alpha-Al2O3 (space group R-3c), interstitial N, net spin 2 μB at charge +1 and 1 μB at charge 0 by DFT-r2SCAN (remark: the same atoms are lower as another defect; such energies were too low in their lab check) -> classical (Franck-Condon) emission energy for radiative electron capture at charge +1 3.82 eV, vertical photoionization energy for electron emission from charge state 0 6.78 eV, vertical transition energy for radiative hole capture, initial charge state 0 0.38 eV, vertical excitation energy from the VBM to the defect level, initial charge state +1 3.34 eV
Si3H8* → SiH3SiH2* + SiH3* on Si-terminated NbSi2(10-12) with 7.8 CH3 nm⁻² preadsorbed, slab area 1.53 × 10⁻¹⁴ cm² per cell by rev-vdW-DF2 (remark: this method missed its lab check on clean surfaces' barriers; the saddle has no imaginary mode on a rigid slab; the surface itself rearranges; the layer rearranges into a higher form than its reference, and a lower one may exist; may include a further rebuilding of the surface; further bonds break past the saddle) -> transition-state energy referenced to the vapour-phase reactant 0.68 eV
non-crystalline In-Ga oxide of metal composition In:Ga = 1:5, O atom (bonded to 3 Ga; 2.43 Å from the defect) at interstitial H (charge -1; as H on metal; nearest metals Ga at 1.6 Å, Ga at 2.3 Å, Ga at 2.4 Å, Ga at 2.8 Å and Ga at 3.0 Å) by DFT-r2SCAN (remark: such values missed their lab check; a learned potential made the glass; usually not the lowest form at this charge) -> oxygen-17 quadrupolar coupling C_Q 5.79 MHz, EFG asymmetry parameter η 0.32
rhombohedral bismuth selenide (space group R-3m, rhombohedral), H dopant on a Se site, 6c Wyckoff site, 3 Bi neighbors, mean distance 2.85 Å by DFT-HSE06 (remark: this method missed its lab check) -> highest stable defect charge state 1 e, minimum stable charge state 0.00 e
regular Si-Si bond with added OH near the interface of SiO2 on Si0.75Ge0.25(001) strained to Si, in the Si0.75Ge0.25, 1.6 Å away from interface 1 by DFT-r2SCAN (remark: one site in one model; a metastable level in HSE06; a lower structure may be missing; its depth differs with its charge; the same calculation in HSE06 missed its lab check) -> thermodynamic charge-state transition energy (0/-1) from the valence band top of Si0.75Ge0.25 0.31 eV
short-circuited TaN(111)/Pca2_1-Hf0.5Zr0.5O2(001)/TaN(111) heterostructure with each electrode terminated by its Ta plane, 8 cation planes thick, ordered alloy, rock-salt TaN strained to fit the film, abrupt single-domain model, polarization counted from cubic fluorite, with 1/2 O added and 1/2 H added for each outermost cation at its top interface, polarized away from the top interface by r2SCAN+rVV10 (remark: not checked against measurements; an electrode reconstructed) -> out-of-plane electric field Ez inside the film (negative if antiparallel to P) 8.5 MV/cm
β-gallium oxide, pair made of a Zr dopant on a Ga site and a Be dopant on a Ga site, charge 0, at a 4-fold site of Ga and a 6-fold site of Ga, C1 symmetry, atom: the defect's Be, with 4 O as neighbours by HSE06 at r2SCAN's lattice -> ωE (stiffest axis, all other atoms clamped) 700 cm^-1
SiHCl2 on Rh(100) by RPBE//rev-vdW-DF2 (remark: the same calculation in rev-vdW-DF2 missed its lab check) -> formation energy w.r.t. HCl(g) + SiH4(g) + H2(g) -2.24 eV
uncovered (0001) face of ruthenium, band of the C-C stretch of CH bonded to two C and Ru (mixed with the bend of CH bonded to two C and Ru; the 2nd highest in wavenumber of 4 such; one mode per cell) at the reacting site after the step C5H5* → C5H4* + H* (earlier: Cp is adsorbed alone), computational cell 1.0 nm² in area by r2SCAN+rVV10 (remark: the product may have lower forms) -> average length of the bonds undergoing the stretching vibration 1.477 Å, bond-parallel Cartesian force constant k∥ between the two bonded atoms 17.8 eV/Å², relative contribution of the named vibration to the band 44 %
hydroxylated α-cristobalite SiO2(101) (single silanols, 4.9 OH/nm²), band of the symmetric N-C stretch of CH3 bonded to N (one mode per cell) at the reacting site before the step O-Hf(C5H5)(NMe2)(OH)* + H2O → O-Hf(C5H5)(OH)2* + HNMe2 (earlier: HfCp(NMe2)3 binds at O-H and loses NMe2 as HNMe2, then H2O replaces the grafted group's NMe2 with OH, releasing HNMe2), computational cell 1.6 nm² in area by DFT-PBEsol (remark: such values missed their lab check in r2SCAN+rVV10) -> harmonic vibrational frequency 957 cm^-1
hydroxylated monoclinic HfO2(001), with 7.6 bridging OH per nm², C atom (bonded to 2 C and N) of intact adsorbed aniline, coverage 0.95 per nm² by HSE06 ΔSCF on r2SCAN+rVV10 geometries (remark: its lab check passed, but had no case like this) -> EB(C 1s) (adsorbate-free surface E_vac = 0, calibrated to one experimental line) 291.21 eV
GaN(10-10) with one NH2 adsorbed at each top-layer Ga site and one H at each top-layer N site, S atom (in SH; bonded to H, and to Ga of the surface; accepting 2 H bonds from N, donating an H bond to N) of the adsorbed product of the step NH2* + H2S → SH* + NH3, adsorbed at a surface density of 1.01 × 10¹⁴ per cm² by PBEsol ΔSCF on r2SCAN+rVV10 geometries (remark: its lab check passed, but had no case like this; the product may have lower forms) -> EB(S 2p3/2) (adsorbate-free surface E_vac = 0, calibrated to one experimental line) 166.12 eV
AlH(CH3)2* + CuI* → AlH(CH3)2I* + Cu* step on the (101) facet of θ-phase CuAl2 with Al/Cu termination by harmonic transition-state theory on rev-vdW-DF2 (remark: this method missed its lab check on barriers) -> log10 k_fwd (s⁻¹ per site, unit coverages) at 200 °C 6.4, log10 k_fwd (s⁻¹ per site, unit coverages) at 300 °C 7.5, log10 k_fwd (s⁻¹ per site, unit coverages) at 400 °C 8.2
substitutional Bi on the Ta site in amorphous Ta50N32O18, mean across local environments, one per site by DFT-r2SCAN (remark: not checked against measurements; a learned potential made the glass; some hops end in hardly any well; some hops differ from the host atom's; only 2 sites gave a value; sites were chosen for an easy hop of the host's atom) -> activation energy of the vacancy hop relative to that of Ta itself (difference in barriers minus vacancy binding) -1.06 eV
W2C (ditungsten carbide) (space group P-31m, trigonal), Na(i) migration by DFT-r2SCAN (remark: not checked against measurements) -> migration barrier within the (001) plane 1.47 eV, migration barrier in all three dimensions 2.78 eV, highest saddle-point energy along the Na diffusion path relative to bulk Na 7.74 eV
short-circuited Ru(0001)/Pca2_1-HfO2(111)/Ru(0001) heterostructure, 6 cation planes thick, hcp Ru strained to fit the film, abrupt single-domain model, polarization counted from cubic fluorite, polarized from bottom to top, with one O vacancy just above cation plane 1 from the bottom (by its place in the cubic fluorite), on a site that is threefold in the bulk, one per 45 Å², neutral cell by RPBE on r2SCAN+rVV10 geometries (remark: not checked against measurements; the vacancy moved to another sort of site, and these values are for that one) -> uncorrected vacancy formation energy referenced to O2 at 0 K 3.19 eV
diamond (carbon), pair made of a native C interstitial and a native C interstitial, charge 0, C1 symmetry, local vibrational mode: the highest of 5 found about its light atoms by DFT-r2SCAN (remark: the defect has a further local mode, which wasn't calculated) -> squared mass-weighted eigenvector weight on the defect's C having the shorter C-C nearest-neighbor distance 0.46, modal kinetic energy fraction (one C at 1.28 Å from the defect C) 0.39, modal kinetic energy fraction (one C at 1.34 Å from the defect C) 0.10, fractional contribution to the mode kinetic energy from a C atom in the neighbourhood of the defect 0.04, deviation of the local-mode displacement from a ⟨110⟩ direction for the defect C atom having the shorter C–C nearest-neighbour distance 18 °
SiH3N(CH3)2 adsorbed on the Si-terminated NiSi2(111) surface pre-covered by 15.6 Ni nm⁻², slab area 1.15 × 10⁻¹⁴ cm² per cell by rev-vdW-DF2 (remark: this method missed its lab check on clean surfaces; it binds differently on the clean surface) -> ΔE_ads relative to the clean surface (positive = weaker adsorption) -1.44 eV
B on Si's site near the interface of pseudomorphic Si0.75Ge0.25 on Si(001), 2.1 Å into the Si0.75Ge0.25 from interface 1, at a site bonded to 4 Si by DFT-HSE06 (remark: one site in one model) -> net spin moment of the cell at charge -1 0.00 μ_B, distance from the B atom to its nearest bonded neighbor, Si, in the -1 charge state 2.075 Å, IAO-based partial atomic charge on B at total charge -1 -0.79 e
amorphous 1:1:4 indium-gallium-zinc oxide, Ga atom (bonded to 4 O at 1.83 to 1.90 Å), defect-free, melt-quenched sample 6 by LAK on r2SCAN geometries (remark: such values missed their lab check; a learned potential made the glass) -> ⁷¹Ga C_Q 11.2 MHz
CuAu-I ordered InGaAs2 (space group P-4m2), Zn on Ga's site next to a vacancy of As, In and Ga in alternate (001) planes (the real alloy is mostly random), charge 0, atom: Zn with 3 As at 2.39 to 2.40 Å, part of the defect by PBEsol ΔSCF on r2SCAN geometries (remark: such values missed their lab check, which had only other elements; one k-point can split like atoms by about 0.3 eV) -> Zn 2p XPS chemical shift vs. Zn on the Ga site (q = -1) 0.62 eV
monoclinic ZrO2 (space group P21/c), Nb on Zr's site next to a vacancy of O, charge -2, spin 1/2, on the O site with 4 Zr at a mean 2.21 Å, about C1 symmetry, nucleus: Zr with 7 O at 2.05 to 2.28 Å, 3.47 Å from the atom with the most spin by r2SCAN on HSE06 geometries -> site spin magnetisation (Voronoi-cell integration) 0.002 electrons
interstitial hydrogen near the interface between Si3N4 and Si(001), d = 1.5 Å from interface 2 into a-Si3N4, bonding: 1 N (q = +1), 1 Si (q = -1) by HISS (remark: one site in one model; one charge is only metastable; its depth differs with its charge; the same calculation in HSE06 missed its lab check) -> thermodynamic transition level ε(+1/-1) relative to the Si valence band maximum 1.45 eV
uncovered (111) face of iridium, Cl atom (bonded to W, and to Ir of the surface; one of 4 alike) of intact adsorbed WCl6, adsorbed at a surface density of 0.98 × 10¹⁴ per cm² by r2SCAN ΔSCF on r2SCAN+rVV10 geometries (remark: its lab check passed, but had no case like this; at best metastable, as a reacted form is lower) -> Cl 2p3/2 core-level binding energy relative to EF (calibrated against one experimental peak) 198.12 eV
H-covered Ge(111) surface, those unreacted Ge-H bonds that were held in place (8 per cell) around the step AsH3(g) + H* → AsH2* + H2(g) (at a surface Ge atom), computational cell 1.2 nm² in area by finite-field PBEsol (remark: not checked against measurements; the product may have lower forms; each bond is taken as a local mode) -> integrated molar absorption coefficient summed over their IR stretching bands (after the step, field normal to the surface) 144 km/mol
niobium substituted for one silicon atom 1.4 Å beneath the silicon-terminated (011) surface of RhSi with the MnP-type structure, axes chosen so that b < a < c by RPBE on rescaled rev-vdW-DF2 geometries (remark: the same calculation in rev-vdW-DF2 missed its lab check on pure metals; a whole plane shifted sideways, so it may depend on the slab's size) -> substitutional energy of Nb at the Si site (μ_Nb and μ_Si from the pure solids) 2.03 eV
an extra O atom in amorphous Ni55W45, in one cell, at the most stable site, with nearby atoms W 2.02, W 2.07, W 2.09, W 2.12, W 2.20 Å away, without zero-point energy by RPBE on rescaled r2SCAN geometries (remark: not checked against measurements; a learned potential made the glass) -> solution energy E_sol at the lowest-energy site (per atom, referenced to triplet O2 gas) -1.75 eV
amorphous Ga-Zn oxide (Ga:Zn = 1:1), Ga atom (bonded to 4 O; to 5 O without the defect; 2.91 Å from the defect) at interstitial H (charge -1; as a hydroxyl; nearest metals Zn at 2.4 Å, Zn at 2.5 Å, Ga at 2.6 Å, Zn at 2.7 Å and Ga at 2.9 Å) by LAK on r2SCAN geometries (remark: such values missed their lab check; a learned potential made the glass; metals trap two of the electrons; the sign means little, as η is near 1) -> ⁷¹Ga C_Q 14.3 MHz
amorphous-phase Ru48Ta12C40, amorphized by a melt-quench cycle by DFT-PBEsol (remark: some light atoms bonded to each other; a learned potential made the glass) -> typical Ta–Ta nearest-neighbor distance 3.09 Å, Ta-to-closest-C separation (typ.) 2.15 Å, Ta-to-closest-Ru separation (typ.) 2.63 Å, typical C–C nearest-neighbor distance 2.79 Å, C-to-closest-Ru separation (typ.) 2.00 Å, typical Ru–Ru nearest-neighbor distance 2.64 Å
antipolar orthorhombic (Pbca) HfO2 with Ce on 12.5% of the cation sites, clamped to the polar phase's (111) plane at 0% biaxial strain, in its own lowest orientation, one quasi-random Hf28Ce4O64 cell by DFT-PBEsol (remark: not checked against measurements) -> total energy difference with respect to the Pca2_1 ferroelectric film -5.5 meV per formula unit
Co at the coincidence interface of Mo(110) with N-terminated WC-type TaN(0001), one solute atom per 1.05 nm², matched at 15:14 surface cells, rotated by 0.4°, TaN strained by 1.4% and -0.7% by RPBE (remark: the same calculation in r2SCAN missed its lab check; an idealized interface, with no sites tried inside the TaN; the fracture surfaces are metastable) -> ΔW_sep per solute atom (Rice-Wang), solute on the Mo fracture surface, negative for embrittlement -0.63 eV
amorphous 2:3:1 indium-gallium-zinc oxide, Ga atom (with a share of the trapped electrons; neighbours O at 1.87, 1.89 and 1.93 Å; nearest metal In at 2.69 Å; 1.6 Å from the defect) at an O vacancy (charge 0; the missing O was bonded to 1 In and 2 Ga; nearest metals Ga at 1.6 Å, In at 1.7 Å, Ga at 2.8 Å, Ga at 3.2 Å and Ga at 3.6 Å) by DFT-r2SCAN (remark: not checked against measurements; a learned potential made the glass; includes a lasting rearrangement of the glass; with the core hole its sign may differ) -> initial-state contribution to the Ga 1s binding energy shift from the average over Ga atoms in the defect-free film 0.23 eV, initial-state contribution to the Ga 1s binding energy shift, referenced to the same atom with no defect present 0.14 eV